First-principles data

Formula & Symmetry & System & Method & Result \\
\hline
Ru2Co4InAl & R-3m & - & MACE-MPA-0 (machine-learned potential) & volume 13.2 Å³/atom \\
Sc2InGaO6 & P-3m1 & -1.5% uniaxial strain along [0001] & GGA-PBE & calculated E$_g$^dir 1.975 eV \\